Calculated properties

[LDA] Nb3In (space group Pm-3n): near-Fermi-level density of states (DOS, window half-width ≈ 0.4 eV) = 1.319 states/eV per atom